DFT results

crystal  space group  experimental value  theory  remark  formation energy [eV atom⁻¹]
trigonal RbScSbH  P3m1, no. 156  -  GGA-PBEsol  -  -0.45
BiSbSSe2  C2/m  -  SevenNet-0+D3(BJ) (machine-learned potential)  -  -0.37
tetragonal HfPdCuSn2  I-4m2, no. 119  -  PET-OMat-S (machine-learned potential)  -  -0.10
rhombohedral Cd2Zn3S2Se3  R3m, no. 160  -  PET-OMat-S (machine-learned potential)  -  -0.67
monoclinic InGa2AlN2As2  Pm, no. 6  -  GGA-PBEsol  -  -0.18
K2InBiI4Br2  P1  -  r²SCAN  -  -1.22
monoclinic MgMoO4  C2/c, no. 15  MgMoO4 (C2/m): formation enthalpy = -1401.2 kJ/mol (298 K)  MS1  doubtful: it includes the strain energy of another functional's geometry  -2.33
triclinic Ga3Sb3Te4Se2  P-1, no. 2  -  r²SCAN  -  -0.15
Sc2Si2Se7  C2/m  -  r²SCAN  -  -0.94
orthorhombic HfZrP2S2  Imm2, no. 44  -  GGA-PBEsol  -  -1.39
cubic Be4S3O  P-43m, no. 215  -  r2SCAN+rVV10  -  -1.53
trigonal Pt2AgGa2  P-3m1, no. 164  -  r²SCAN  -  -0.43
Ti2RhPtAl2  P-6m2  -  PET-OMat-S (machine-learned potential)  -  -0.84
Na2ZnSiSe2S2  C2  -  GGA-PBEsol  -  -0.88
tetragonal PtIr2CuAl4  P4mm, no. 99  -  r²SCAN  -  -0.82
orthorhombic YCu2Ag2Zn2  Imm2, no. 44  -  HSE  -  -0.19
scheelite-type SrWO4  -  formation enthalpy = -1639.7 kJ/mol (tetragonal, 298 K)  LDA  -  -2.98
tetragonal Sr5CaGe2O2  I4/mmm, no. 139  -  GGA-PBEsol  -  -1.49
monoclinic FeLa2TiO6  P2_1/c, no. 14  -  r2SCAN+rVV10  doubtful: it includes the strain energy of another functional's geometry  -3.29
tetragonal ZrFeNiSi2  I-4m2, no. 119  -  HSE  -  -0.56
orthorhombic La2Au4Zn3Cd  C222, no. 21  -  MACE-MPA-0 (machine-learned potential)  -  -0.55
tetragonal Cu2GaAlS4  I-42m, no. 121  -  MACE-MPA-0 (machine-learned potential)  -  -0.69
trigonal Ca2SeH2  P-3m1, no. 164  -  HSE  -  -1.20
Sc4BiTe4  C2/m  -  HSE  -  -1.31
tetragonal Mg4AuTl  I422, no. 97  -  HSE  -  -0.16
ZnGaPS  R3m  -  GGA-PBEsol  -  -0.60
monoclinic MgCdHg2S4  Cm, no. 8  -  LDA  doubtful: it includes the strain energy of another functional's geometry  -0.74
trigonal Hf2TaS2Se4  P3m1, no. 156  -  vdW-DF-cx  doubtful: it includes the strain energy of another functional's geometry  -1.34
tetragonal Ca6AgAuIn4  I4/mmm, no. 139  -  r²SCAN  -  -0.56
PdNiGe2  Pmc21  -  r²SCAN  -  -0.33
hexagonal BaZnGe  P-6m2, no. 187  -  SCAN  -  -0.55
rhombohedral CsKScInCl6  R3, no. 146  -  GGA-PBEsol  -  -1.88